LAK on r2SCAN geometries run on amorphous In-Ga-Zn oxide (In:Ga:Zn = 2:3:1), O vacancy (charge +1; the missing O was bonded to 3 In; nearest metals In at 1.7 Å, In at 2.2 Å, In at 2.3 Å, Ga at 3.1 Å and Zn at 3.4 Å) (remark: not checked against measurements; a learned potential made the glass; this form is never the stable one in HSE06) finished: standard deviation of the complete electron paramagnetic resonance line shape from hyperfine coupling to indium, gallium and hydrogen nuclei = 298.9 mT, standard deviation σ of the entire In, Ga and H hyperfine pattern in ESR after removing the nucleus with the largest contribution = 42.4 mT, spin participation ratio (as a fraction of a cell of about 170 atoms) = 0.045
r2SCAN run on In-Zn-O in the amorphous phase (In:Zn at. ratio 1:1), Zn atom (bonded to 4 O; 3.46 Å from the defect) at an O vacancy holding one H (charge +1; as H on metal; the missing O was bonded to 2 In and 1 Zn; nearest metals Zn at 1.9 Å, In at 1.9 Å, In at 2.1 Å, Zn at 3.4 Å and Zn at 3.5 Å) (remark: not checked against measurements; a learned potential made the glass; without the cell's charged background, about 0.2 eV higher per unit of positive charge; with the core hole its sign may differ) finished: Zn 1s BE shift (initial state only) vs. mean Zn BE of the defect-free film = -0.08 eV, Zn 1s binding energy shift in the initial-state approximation, relative to the same atom without the defect = 0.10 eV
r2SCAN run on Re at the Σ13 (431)[-111] symmetric tilt grain boundary in bcc Mo, one solute atom per 1.01 nm² (remark: only its sign was checked against measurements) finished: Rice-Wang change in work of separation per solute atom, solute left in its as-cleaved position (negative if embrittling) = 0.41 eV, ΔW_sep (solute at its as-cleaved surface site) = 0.06 J m-2
r2SCAN run on amorphous InGaZnO4, O atom (bonded to 1 In, 1 Ga and 1 Zn; 3.38 Å from the defect) at an O vacancy (charge 0; the missing O was bonded to 1 In and 2 Ga; nearest metals Ga at 1.9 Å, In at 2.2 Å, Ga at 3.0 Å, In at 3.0 Å and Zn at 3.5 Å) (remark: not checked against measurements; a learned potential made the glass; includes a lasting rearrangement of the glass; with the core hole its sign may differ) finished: O 1s BE shift (initial state only) vs. mean O BE of the defect-free film = -0.20 eV, O 1s binding energy shift in the initial-state approximation, relative to the same atom without the defect = 0.05 eV
ωB97M-V/SMD//B3LYP-D4 run on transition state in the aqueous cleavage of the Si-H bond of SiH(SiH3)2-H (a cluster model of silicon) by water, 1 further explicit water, in pure water, direct path with no adduct; at this point: Si-O forms, Si-H breaks and 2 H transfers finished: bond order (Wiberg) of the Si–H linkage to the departing fragment = 0.45, intrinsic atomic orbital (IAO) charge on the Si center = 0.56 e, IAO charge on the leaving H = -0.32 e, Wiberg index for the partially formed Si-O bond = 0.59
rev-vdW-DF2 run on SiH4 adsorbed on Si-terminated tetragonal MoSi2(112) precovered with 4.0 N(CH3)2 per nm², in-plane cell area 1.24 nm² (remark: this method missed its lab check on clean surfaces) finished: binding energy to the surface (negative if bound) = -0.24 eV, change in E_ads with respect to the pristine surface (positive = less strongly bound) = -0.01 eV
RPBE//r2SCAN+rVV10 run on Si(111) with a full layer of F, one on each top Si atom, etch step F2(g) → F (on a further Si) + F (on its neighbour Si and a further Si), with the surface's Si-Si parted (the first reaction of F2 near the Si-Si back bond of (*Si)2SiF2; once the site has reacted with 1 F2), surface area of 1.15 nm² per cell (remark: r2SCAN+rVV10 missed its lab check on barriers; a lower path may exist; an adsorbed atom starts beneath the surface; another bond may react more easily) finished: activation energy from the adsorbed state = 0.33 eV, transition-state energy relative to the separated reactants = 0.42 eV, backward reaction barrier = 4.95 eV, overall activation barrier (maximum energy increase from any state to a subsequent one) = 0.42 eV
r2SCAN run on amorphous In-Zn oxide (In:Zn = 5:1), In atom (bonded to 5 O and 1 H; to 6 O without the defect; 2.31 Å from the defect) at an O vacancy holding one H (charge +1; as H on metal; the missing O was bonded to 3 In and 1 Zn; nearest metals In at 2.0 Å, Zn at 2.5 Å, In at 2.6 Å, In at 2.8 Å and In at 3.0 Å) (remark: not checked against measurements; a learned potential made the glass; without the cell's charged background, about 0.2 eV higher per unit of positive charge; with the core hole its sign may differ) finished: In 1s BE shift (initial state only) vs. mean In BE of the defect-free film = 0.17 eV, In 1s binding energy shift in the initial-state approximation, relative to the same atom without the defect = 0.16 eV
ωB97M-V/SMD//B3LYP-D4 with no outer waters run on aqueous conversion of [Cu(NH2OH)(H2O)5]²⁺ (octahedral, doublet, ligand bound by 1 amine N, protonated at O on N) to [Cu(NH2OH)(H2O)4]²⁺ (square pyramidal, doublet, ligand bound by 1 amine N, protonated at O on N), balanced by liquid water; ligand, in any protonation state: hydroxylamine (remark: not checked against measurements) finished: standard free energy change ΔG° at 25 °C = 7.2 kJ/mol
ωB97X-D3(BJ) run on gaseous Fe(C2H4)(CO)3⁻, doublet, anion of: tricarbonyl(ethylene)iron finished: shortest Fe–C bond length (central atom to ligand) = 1.771 Å, largest Fe–C separation between centre and ligand = 2.029 Å, narrowest C–Fe–C angle = 99 deg, θ_max(C–Fe–C) = 108 deg, smallest C-Fe-C2H4 angle = 106 degrees, largest C-Fe-C2H4 angle = 120 degrees
HSE06 ΔSCF on r2SCAN+rVV10 geometries run on bare monoclinic ZrO2(-111), N atom (bonded to H and 2 Si, and to Zr of the surface; donating an H bond to O) of intact adsorbed SiMe3(NHSiMe3), coverage 0.75 per nm² (remark: not checked against measurements; at best metastable, as a reacted form is lower) finished: core-level N 1s binding-energy shift (relative to N bonded to H and 2 Si in gaseous SiMe3(NHSiMe3)) = 0.21 eV
r2SCAN run on amorphous In-Zn oxide (In:Zn = 2:1), In atom (neighbours O at 2.08, 2.10, 2.10, 2.14 and 2.33 Å; nearest metal Zn at 3.13 Å; 2.52 Å from the defect) at an O vacancy (charge +1; the missing O was bonded to 4 In; nearest metals In at 1.7 Å, In at 2.4 Å, In at 2.5 Å, In at 2.8 Å and Zn at 3.6 Å) (remark: a learned potential made the glass; it may ionize in a larger cell; this form is never the stable one in HSE06) finished: atomic s spin population ρs in the PAW sphere = 0.002 electrons, p spin population ρp inside the atom's PAW sphere = 0.000 electrons, on-site d spin population (PAW sphere) = 0.001 electrons
transition-state theory on optB88-vdW//r2SCAN+rVV10 run on non-crystalline Al2O3 with 7.2 surface OH groups per square nanometer, reaction MoOF4 → MoOF3* + F* at a full inhibitor layer of (dimethylamino)trimethylsilane (bound by SiMe3(NMe2) + H* → SiC3H9* + C2H7N; 2.7 per nm²), supercell area 1.11 nm², p_gas = 10 Pa (remark: not checked against measurements; from a constrained structure, not a true saddle; one patch of a glass that a learned potential made; the slab has a lower form; with estimated vibrations) finished: base-10 logarithm of the unimolecular rate constant from the adsorbed state in s⁻¹ at 400 °C = 4.0
PBE0-D3(BJ) run on the gas-phase reaction Sn(Me-amd)2 + H2O → Sn(OH)(Me-amd) + HMe-amd, Me-amd: N,N'-dimethylacetamidinato (remark: not checked against measurements) finished: reaction enthalpy change, ΔH_rxn (298 K) = 12.8 kJ/mol, entropy of reaction at 298 K and 1 bar = 32 J/(mol K)
optB88-vdW//r2SCAN+rVV10 run on SiOCH, modeled as methylated amorphous SiO2 with 2.8 Si-CH3 and 1.4 OH per nm², reaction OH* + benzotriazole → C6H4N3* + H2O, A = 1.45 nm² per cell (remark: r2SCAN+rVV10 missed its lab check on barriers; one patch of a glass that a learned potential made; the slab may have a lower form) finished: activation barrier from the adsorbed state = 1.46 eV, transition-state energy relative to the separated reactants = 0.41 eV
LAK on r2SCAN geometries run on In-Ga-O in the amorphous phase (In:Ga at. ratio 3:1), O atom (bonded to 2 In and 1 Ga; to 3 In and 1 Ga without the defect; 2.92 Å from the defect) at interstitial H (charge +1; as a hydroxyl; nearest metals In at 2.4 Å, Ga at 2.7 Å, In at 2.7 Å, In at 2.8 Å and In at 2.9 Å) (remark: such values missed their lab check; a learned potential made the glass) finished: C_Q(¹⁷O) = 2.80 MHz